DFT (r2SCAN) gives the (111) facet of Sc$_3$AgS (Pnma) a work function of 3.1 eV.